DFT results

* MgInCrO4 (P4122): r2SCAN+U hole effective mass in the ab plane 17 m₀, m*_h,∥c 22 m₀
* C14H8AgN3O3 (P-1, no. 2): r2SCAN+rVV10 m*_h (4° off [110]) 6.9 m₀, valence-band hole effective mass at an angle of 13° to the reciprocal axis c* 23 m₀
* BaZrH2Cl8 (P-1, no. 2): r2SCAN+rVV10 hole effective mass m_h* at 4° from the b* axis 2.0 m₀, hole effective mass at 3 degrees from the crystallographic a direction 3.5 m₀, out-of-plane hole effective mass (⊥ ab) 33 m₀
* Al(OH)2I·2H2O (C2/c): r2SCAN+rVV10 m*_h,b 7.6 m₀, m*_h,∥c 8.9 m₀, hole effective mass along a* 18 m₀
* RbZn2(HPO4)(PO4) (P-1): r²SCAN effective mass of holes at 3° to the b-axis 3.9 m₀, m_h* (10° from a*) 20 m₀
* PrBr2 (R3m, no. 160): r2SCAN+rVV10 hole effective mass in the ab plane 0.51 m₀, m*_h,∥c 1.1 m₀
* CaPtF6 (P-31c): r²SCAN hole effective mass in the ab plane 20 m₀, m*_h,∥c 3.2 m₀
* Sr2MnTeO6 (P21/c): r2SCAN+U m*_h,b 0.64 m₀, effective mass of holes in the a direction 0.74 m₀
* CH3NH3SnI3 (Pm, no. 6): r2SCAN+rVV10 m*_h,b 0.060 m₀, m*_h (6° off [10−1]) 0.072 m₀, m*_h (6° off [101]) 0.11 m₀
* RbKPuO4 (Cmcm, no. 63): r²SCAN effective mass of holes in the a direction 3.7 m₀, m*_h,∥c 6.9 m₀
* Ca5AlTi3NbSi5O25 (P-1, no. 2): r²SCAN effective mass of holes at 14° to the b-axis 3.2 m₀, m_h* (21° from a*) 12 m₀, valence-band hole effective mass at an angle of 12° to the reciprocal axis c* 44 m₀
* KSb2 (C2/m, no. 12): r2SCAN+rVV10 m*_h,b 0.32 m₀, hole effective mass at 15 degrees from the crystallographic a direction 0.60 m₀, valence-band hole effective mass at an angle of 15° to the reciprocal axis c* 1.5 m₀
* Na6PbO5 (I4mm): r²SCAN hole effective mass in the ab plane 3.0 m₀, m*_h,∥c 12 m₀
* Pu2O5 (C2/c): r²SCAN m*_h,∥c 1.2 m₀, m*_h,b 1.2 m₀, hole effective mass along a* 4.6 m₀
* Gd2Ti2O5S2 (gadolinium titanium oxysulfide) (I4/mmm, no. 139): r²SCAN hole effective mass in the ab plane 0.54 m₀
* SrBeHf2N4 (Cmcm, no. 63): r²SCAN effective mass of holes in the a direction 0.37 m₀, m*_h,∥c 0.85 m₀, m*_h,b 1.3 m₀
* C4H32Ca3O26P2 (P-1, no. 2): r2SCAN+rVV10 effective mass of holes at 17° to the b-axis 4.0 m₀, m*_h (7° off [11−1]) 6.2 m₀, m*_h (31° off [1−11]) 34 m₀
* Gd2IrO6 (P212121): r²SCAN m*_h,b 15 m₀, m*_h,∥c 23 m₀, effective mass of holes in the a direction 25 m₀
* C15H12Ag2N4O6S (P-1, no. 2): r2SCAN+rVV10 effective hole mass m_h parallel to [110] 3.0 m₀
* Bi3GaO6 (P21/c): r²SCAN m*_h,b 2.0 m₀, hole effective mass at 15 degrees from the crystallographic a direction 3.2 m₀, valence-band hole effective mass at an angle of 15° to the reciprocal axis c* 5.2 m₀
* Cu2BeBr4 (I-42m, no. 121): r²SCAN hole effective mass in the ab plane 2.0 m₀, m*_h,∥c 3.5 m₀
* Na2SrPuO4 (P2/m, no. 10): r²SCAN hole effective mass at 19° from the c axis 14 m₀, m*_h,b 38 m₀, m_h* (19° from a*) 44 m₀
* NaGe2N3 (Cmc21): r²SCAN effective mass of holes in the a direction 1.7 m₀, m*_h,∥c 1.8 m₀, m*_h,b 6.0 m₀
* BaCaGa4O8 (P-31m, no. 162): r²SCAN hole effective mass in the ab plane 3.9 m₀, m*_h,∥c 33 m₀